Computed values

LDA gives intermetallic Ba$_{2}$Sr$_{2}$Zn in I4/mmm, tetragonal (uniaxial strain ε = +1.5% along [100]) a calculated electronic band gap of 0.0 eV. r2SCAN gives Cu2SnSiP4 in C2 a unit-cell parameter a of 7.599 Å, a length of lattice vector b of 10.68 Å, a lattice constant c of 5.369 Å, a ρ$_{calc}$ of 4.282 g/cm3 and a nearest-neighbor distance averaged over all atoms of 2.292 Å. r2SCAN gives the silver cobalt tin sulfide Ag$_{2}$CoSnS$_{4}$ in I$\bar{4}$, tetragonal a mean atomic volume of 23 A^3/atom. PBEsol+D3(BJ) gives ordered In$_{0.125}$Al$_{0.875}$As in Pmm2, orthorhombic (remark: doubtful) an effective mass of electrons of 0.43 m₀. HSE06 predicts that BaLaS$_{2}$H in P4/nmm, tetragonal has a calculated electronic band gap of 0.9 eV. PBEsol gives Li$_{2}$YAsO$_{4}$ in P2/m, monoclinic a mean atomic volume of 11 A^3/atom. PBEsol predicts that the cesium silver cobalt chloride Cs$_{2}$AgCoCl$_{6}$ in P$\bar{3}$m1, trigonal has a calculated minimum direct band gap of 0.833 eV. PBEsol gives the strontium mercury fluoride SrHgF$_{4}$ in Cmcm, orthorhombic an E$_{form}$ of -2.6 eV atom⁻¹.